First-principles data

Fe3Pt2Ni5 in P4/mmm | SevenNet-0 (machine-learned potential) | elastic constant C44 80.93 GPa | Poisson's ratio (Hill) 0.384 | polycrystalline longitudinal elastic wave velocity vl 5.141 km/s | transverse sound velocity vt of the polycrystalline aggregate 2.232 km/s | θD from the mean sound velocity 326.6 K